Calculated properties

VIr₃ (space group P6₃/mmc); mBEEF; ΔEf -0.59 eV per atom
Cs₂NaIrF₆ (space group Fm3̄m); DFT (PBEsol); ΔEf -2.30 eV per atom
MoPtS3Te (space group P3m1); rVV10; ΔEf -0.39 eV per atom
InGa₃Al₂P₆ (space group P3m1); r2SCAN meta-GGA; ΔEf -0.55 eV per atom